Calculated properties

| crystal | case | functional | remark | result |
|---|---|---|---|---|
| added Al atom in a-Hf41Si11N48 | initially placed in the largest voids and relaxed, averaged over sites | DFT (r2SCAN) | not checked against measurements; a learned potential made the glass | solution energy (against bulk Al) 0.59 eV |
| one additional La atom in an amorphous SiOₓ network with x = 1.5 | charge state 0, averaged over the lowest-energy site in each cell | HSE06 on r²SCAN geometries | not checked against measurements; the glass is a bond-switching model | solution energy (against a free La atom) -3.53 eV |